Computed values

We ran HSE06 on V4GaSnC2 (P-6m2) and found that its formation enthalpy is -0.5 eV/atom.
We ran PET-OMat-S (machine-learned potential) on Ti2MoZn (Fm-3m) and found that its bulk modulus is 139 GPa.